Calculated properties

Si–N bond cleavage by aqueous H$_{2}$F$_{3}$⁻ in the silicon nitride cluster model Si(NH$_{2}$)(OH)$_{2}$-N(SiH$_{3}$)$_{2}$, microsolvated by 3 extra waters, 1 mol/L etchant, associative route
functional: r2SCAN-D4/SMD//B3LYP-D4
remark: this method missed its lab check
Gibbs energy of the third reaction intermediate (adduct) minus the summed Gibbs energies of the individual reactants at 25 °C: -41.4 kJ mol⁻¹
ΔG(separated reactants → product complex) at 25 °C: -80.9 kJ mol⁻¹

Mo–O bond-breaking reaction of the MoO$_{3}$ model cluster MoO$_{2}$(OH)-OMoO$_{2}$OH with AcOH in water, pathway with the entering group first bound to the metal, at 1 M etchant with 3 more explicit waters
functional: r2SCAN-D4/SMD//B3LYP-D4
remark: this method missed its lab check; includes the metal's uptake of water; the metal may hold too few waters; forms with a further bridge, which can be much lower, were left out
Gibbs free energy of the third intermediate (bond intact, new non-water ligand on the metal) relative to the separated reactants at 25 °C: 13.4 kJ mol⁻¹
ΔG(separated reactants → product complex) at 25 °C: 7.9 kJ mol⁻¹

wet-etch step in which aqueous HF$_{2}$⁻ breaks the Sc-O bond of the Sc$_{2}$O$_{3}$ cluster model ScF$_{2}$(H$_{2}$O)-OSc(OH)$_{2}$(H$_{2}$O), pathway with the entering group first bound to the metal, at 1 M etchant with 3 more explicit waters
functional: ωB97M-V/SMD//B3LYP-D4
remark: this method missed its lab check; includes the metal's uptake of water; the metal may hold too few waters; forms with a further bridge, which can be much lower, were left out
Gibbs free energy of the third intermediate (bond intact, new non-water ligand on the metal) relative to the separated reactants at 25 °C: -121.2 kJ mol⁻¹
Gibbs free energy change at 25 °C on going from the separated reactants to transition state 4 (breaking of the Sc-O bond): -109.8 kJ mol⁻¹
ΔG(separated reactants → product complex) at 25 °C: -137.8 kJ mol⁻¹

Si–O bond cleavage in Si(OH)F$_{2}$-OSi(OH)$_{3}$ (a cluster model of SiO$_{2}$) by aqueous F⁻ in the presence of NH$_{4}$⁺, associative reaction path, 1 M etchant as a preformed complex, 3 added explicit waters
functional: PBE0-D3(BJ)/SMD//B3LYP-D4
remark: this method missed its lab check
Gibbs energy of the third reaction intermediate (adduct) minus the summed Gibbs energies of the individual reactants at 25 °C: 34.2 kJ mol⁻¹
ΔG(separated reactants → product complex) at 25 °C: -13.2 kJ mol⁻¹

aqueous reaction Si(NH$_{2}$)$_{2}$(OH)-NH$_{2}$ + F⁻ (Si–N cleavage, SiN_x cluster model), microsolvated by 3 extra waters, 1 mol/L etchant, associative route
functional: ωB97M-V/C-PCM//B3LYP-D4
remark: this method missed its lab check
Gibbs energy of the third reaction intermediate (adduct) minus the summed Gibbs energies of the individual reactants at 25 °C: 36.3 kJ mol⁻¹

wet-etch step in which aqueous H$_{2}$F$_{3}$⁻ breaks the Si-N bond of the SiCN cluster model Si(CH$_{3}$)(NH$_{2}$)$_{2}$-NHSiH$_{3}$, microsolvated by 3 extra waters, 1 mol/L etchant, associative route
functional: LC-ωPBE-D3(BJ)/SMD//B3LYP-D4
remark: this method missed its lab check
Gibbs energy of the third reaction intermediate (adduct) minus the summed Gibbs energies of the individual reactants at 25 °C: -46.9 kJ mol⁻¹
G(INT4, adduct) − G(separated reactants) at 25 °C: -22.0 kJ mol⁻¹
Gibbs free energy of TS5 (H transfer) relative to the separated reactants at 25 °C: -22.6 kJ mol⁻¹
free energy of intermediate 5 (adduct) at 25 °C with respect to the separated reactants: -21.8 kJ mol⁻¹
Gibbs free energy of TS6 (Si-N bond cleavage) relative to the separated reactants at 25 °C: -11.4 kJ mol⁻¹
ΔG(separated reactants → product complex) at 25 °C: -63.3 kJ mol⁻¹

Si–O bond cleavage in water of the SiON model cluster Si(NH$_{2}$)$_{2}$(OH)–OSiH$_{3}$ by F⁻ accompanied by NH$_{4}$⁺, associative reaction path, 1 M etchant as a preformed complex, 3 added explicit waters
functional: ωB97M-V/SMD//B3LYP-D4
remark: this method missed its lab check
Gibbs energy of the third reaction intermediate (adduct) minus the summed Gibbs energies of the individual reactants at 25 °C: -33.2 kJ mol⁻¹
Gibbs free energy change at 25 °C on going from the separated reactants to transition state 4 (breaking of the Si-O bond): 34.6 kJ mol⁻¹
ΔG(separated reactants → product complex) at 25 °C: 4.1 kJ mol⁻¹

the aqueous cleavage of the Si-O bond of Si(OH)F2-OSiH3 (a cluster model of SiO2) by HF, 1 further explicit water, etchant at 1 mol/L, associative path
functional: DLPNO-CCSD(T)/CBS//B3LYP-D4 plus ωB97M-V/SMD solvation
remark: this method missed its lab check
Gibbs energy of the third reaction intermediate (adduct) minus the summed Gibbs energies of the individual reactants at 25 °C: 31.6 kJ mol⁻¹
ΔG(separated reactants → product complex) at 25 °C: 21.8 kJ mol⁻¹

Si-N bond breaking by aqueous NH$_{4}$⁺/HF$_{2}$⁻ etchant in the Si nitride model cluster SiF$_{3}$-NHSiH$_{3}$, associative reaction path, 1 M etchant as a preformed complex, 3 added explicit waters
functional: ωB97M-V/C-PCM//B3LYP-D4
remark: this method missed its lab check
Gibbs energy of the third reaction intermediate (adduct) minus the summed Gibbs energies of the individual reactants at 25 °C: -49.9 kJ mol⁻¹
fourth transition-state free energy with respect to infinitely separated reactants (2 hydrogen transfers, 25 °C): -34.3 kJ mol⁻¹

cleavage of the Si–O bond in the Hf silicate model cluster SiF$_{3}$-OHf(OH)$_{3}$ by aqueous OH⁻, microsolvated by 3 extra waters, 1 mol/L etchant, associative route
functional: ωB97M-V/SMD//B3LYP-D4
remark: this method missed its lab check; includes the metal's uptake of water; the metal may hold too few waters; forms with a further bridge, which can be much lower, were left out
Gibbs energy of the third reaction intermediate (adduct) minus the summed Gibbs energies of the individual reactants at 25 °C: -95.4 kJ mol⁻¹
Gibbs free energy change at 25 °C on going from the separated reactants to transition state 4 (breaking of the Si-O bond): -63.9 kJ mol⁻¹
ΔG(separated reactants → product complex) at 25 °C: -92.6 kJ mol⁻¹

HF- and H$_{3}$O⁺-induced rupture of the Si-O linkage in the Si(C$_{6}$H$_{5}$)(OH)$_{2}$-OSiH$_{3}$ cluster (a model of a low-k film or a silane monolayer) in aqueous solution, associative reaction path, 1 M etchant as a preformed complex, 3 added explicit waters
functional: ωB97M-V/SMD//B3LYP-D4
remark: this method missed its lab check
Gibbs energy of the third reaction intermediate (adduct) minus the summed Gibbs energies of the individual reactants at 25 °C: 33.9 kJ mol⁻¹
ΔG(separated reactants → product complex) at 25 °C: 3.7 kJ mol⁻¹

wet-etch step in which aqueous HF$_{2}$⁻ breaks the Sc-O bond of the Sc$_{2}$O$_{3}$ cluster model ScCl$_{2}$(H$_{2}$O)-OSc(OH)$_{2}$(H$_{2}$O), pathway with the entering group first bound to the metal, at 1 M etchant with 3 more explicit waters
functional: r2SCAN-D4/SMD//B3LYP-D4
remark: this method missed its lab check; includes the metal's uptake of water; the metal may hold too few waters; forms with a further bridge, which can be much lower, were left out
Gibbs free energy of the third intermediate (bond intact, new non-water ligand on the metal) relative to the separated reactants at 25 °C: -133.4 kJ mol⁻¹
Gibbs free energy change at 25 °C on going from the separated reactants to transition state 4 (breaking of the Sc-O bond): -113.2 kJ mol⁻¹
ΔG(separated reactants → product complex) at 25 °C: -138.2 kJ mol⁻¹

W–O bond cleavage in WO$_{2}$(OH)-OWO$_{2}$OH (a cluster model of WO$_{3}$) by H$_{2}$O$_{2}$ in aqueous solution with the reagent's O–O bond left intact, pathway with the entering group first bound to the metal, at 1 M etchant with 3 more explicit waters
functional: ωB97M-V/C-PCM//B3LYP-D4
remark: this method missed its lab check; includes the metal's uptake of water; the metal may hold too few waters; forms with a further bridge, which can be much lower, were left out
Gibbs free energy of the third intermediate (bond intact, new non-water ligand on the metal) relative to the separated reactants at 25 °C: -96.3 kJ mol⁻¹
ΔG‡ of TS4 (H transfer) measured from the separated reactants at 25 °C: -17.4 kJ mol⁻¹
Int4 free energy relative to the separate reactants at 25 °C (bond whole, new non-water group on the metal): -71.9 kJ mol⁻¹
relative free energy ΔG of the W–O bond-breaking transition state TS5 at 25 °C (separated reactants taken as zero): -35.2 kJ mol⁻¹
ΔG(separated reactants → product complex) at 25 °C: -38.2 kJ mol⁻¹